{"compound": "amorphous InGaZnO4 (cooled at 270 K/ps)", "system": "O atom (of a hydroxyl; neighbours Ga at 1.89 Å (which has 5 O), In at 2.27 Å (6 O), Ga at 2.31 Å (5 O); H at 1.002 Å; 1.0 Å from the defect) at interstitial H (charge +1; as a hydroxyl; nearest metals Ga at 2.5 Å, Ga at 2.6 Å, Ga at 2.7 Å, In at 2.8 Å and Zn at 2.8 Å)", "method": "r2SCAN ΔSCF", "remark": "a learned potential made the glass; without the cell's charged background, about 0.2 eV higher per unit of positive charge", "core-level O 1s binding-energy shift (relative to its element's mean in the defect-free film) [eV]": 1.25}